Simulation summary

| Formula | Space group | Case | Method | Remark | Result |
|---|---|---|---|---|---|
| lead platinum selenide (PbPtSe4) | - | freestanding sheet | HSE06 | - | EA 5.4 eV |
| potassium yttrium platinum arsenide (KYPt2As2) | No. 25 | - | PBE | - | electronic DOS in a window of about ±0.2 eV centered on the Fermi energy 0.483 states/eV per atom |
| SnSiO4 | P21 | - | PBEsol | - | a-axis length 5.250 Å; b 8.873 Å; c 5.291 Å; ρ_calc 3.250 g/cm³; ⟨dNN⟩ 1.683 Å; interaxial angle β in the conventional cell 119.1 degrees |
| FePtNi6 intermetallic | No. 25 | - | EAM (force field) | - | Voigt–Reuss–Hill shear modulus 65.06 GPa; isotropic Young's modulus in the Voigt–Reuss–Hill (VRH) scheme 174.1 GPa; polycrystalline Poisson's ratio ν (Hill average) 0.338; polycrystalline longitudinal sound velocity 4.859 km s⁻¹; transverse wave speed cT in a polycrystalline solid 2.404 km s⁻¹; θD^el 359.9 K |
| lead mercury tin telluride (Pb2HgSn2Te5) | No. 99 | - | PBEsol | - | volume per atom 30 Å³ per atom |
| ordered Ba0.75Sr0.25NiF4 | No. 8 | - | r2SCAN | - | total magnetic moment per atom 0.0 μ_B/atom |
| InGa3P2As2 | Pmm2 | +1% biaxial strain in the (001) plane | MACE-MPA-0 (machine-learned potential) | - | volume per atom 24 Å³ per atom |
| zirconium platinum nickel silicide (ZrPtNi2Si4) | No. 6 | - | MACE-MPA-0 (machine-learned potential) | - | lowest zone-center optical phonon frequency (negative if imaginary) 83.21 1/cm |
| ordered GaP0.875As0.125 | No. 8 | - | PBE | - | theoretical energy band gap 1.4 eV |
| Cu2CoAl | P-3m1 | - | PET-OMat-S (machine-learned potential) | - | volume per atom 12 Å³ per atom |
| manganese bismuth sulfide (MnBi2S4) | - | freestanding sheet, both in-plane lattice constants changed by +1% | HSE06 | - | E_vac − E_VBM 6.3 eV |
| RbNiGeO4 | No. 33 | - | PBE+U | - | formation enthalpy -1.7 eV per atom |
| vanadium diselenide | No. 164 | biaxial ε∥ = +2.25%, (0001) plane | r2SCAN+rVV10 | - | electronic DOS in a window of about ±0.4 eV centered on the Fermi energy 0.522 states/eV per atom; largest atomic spin magnetic moment 1.296 μ_B |
| Sn3S5Se | Cm | +2.25% shear strain between [100] and [010] | PBE+D3(BJ) | - | ⟨dNN⟩ 2.586 Å; minimum distance from Sn to its nearest neighbors 2.564 Å; longest Sn bond length in the first coordination shell 2.705 Å |
| titanium tungsten oxide (TiWO5) | No. 9 | - | PBE | - | a-axis length 12.60 Å; b 4.892 Å; c 5.519 Å; ρ_calc 6.271 g/cm³; ⟨dNN⟩ 1.821 Å; interaxial angle β in the conventional cell 103.9 degrees |
| ordered In0.2Ga0.4Al0.4N | No. 8 | - | LDA | - | volume per atom 11 Å³ per atom |
| GeCdZn4O6 | No. 8 | - | SevenNet-l3i5 (machine-learned potential) | - | Voigt–Reuss–Hill shear modulus 22.50 GPa; isotropic Young's modulus in the Voigt–Reuss–Hill (VRH) scheme 62.79 GPa; polycrystalline Poisson's ratio ν (Hill average) 0.395; polycrystalline longitudinal sound velocity 4.872 km s⁻¹; transverse wave speed cT in a polycrystalline solid 2.027 km s⁻¹; θD^el 285.2 K |
| ordered Hf0.5Ti0.5O2 | No. 123 | - | PBEsol+U | - | volume per atom 10 Å³ per atom |
| ordered InGa0.5Al0.5S3 | No. 187 | - | HSE06@PBE | - | theoretical energy band gap 1.0 eV |
| PdAu3Sn2 intermetallic | No. 12 | - | PET-MAD-S 1.6 (machine-learned potential) | - | volume per atom 20 Å³ per atom |
| ordered MoS0.25Se1.75 | No. 6 | (001)-plane biaxial strain: +3%, cell clamped out of plane | LDA | - | CBM effective mass 0.65 m_0 |
| Mg4SnSiO8 | F-43m | - | PBEsol | - | volume per atom 10 Å³ per atom |
| ordered CdSe0.75Te0.25 | No. 8 | [010], [100] shear strain component = +2.25% | WC | - | directional harmonic mean hole mass ⟨1/mh*⟩⁻¹ 0.129 m_0; strain energy 0.460 meV/atom; shear stress 0.230 GPa |
| SnGe | F-43m | at 4.5 GPa | GFN1-xTB (tight binding) | without LO-TO splitting | maximum zone-center phonon frequency (no LO-TO splitting) 253 1/cm |